| Formula | Symmetry | System | Functional | Result |
|---|---|---|---|---|
| VGeSb | P4/nmm | (100)-oriented surface, slab thickness = 5.4 Å | PBEsol | density of electronic states g(E) within roughly 0.2 eV on either side of the Fermi level 0.827 states/eV per atom; spin polarization P close to the Fermi level -0.67 %; largest atomic spin magnetic moment 1.333 Bohr magnetons |
| Hf2CoSn | P21/m | - | r2SCAN | density of electronic states g(E) within roughly 0.2 eV on either side of the Fermi level 0.701 states/eV per atom |